First-principles data

According to PBEsol, randomly placed interstitial F atoms in CuAl2 in I4/mcm (2.9 per 100 lattice sites) has a typical spacing from one fluorine atom to the closest other fluorine atom of 4.98 angstrom, a typical nearest-neighbor distance from F to Cu of 3.23 angstrom, a typical nearest-neighbor distance from F to Al of 1.79 angstrom, a typical spacing from one copper atom to the closest other copper atom of 2.44 angstrom, a typical nearest-neighbor distance from Cu to Al of 2.51 angstrom and a typical spacing from one aluminum atom to the closest other aluminum atom of 2.72 angstrom.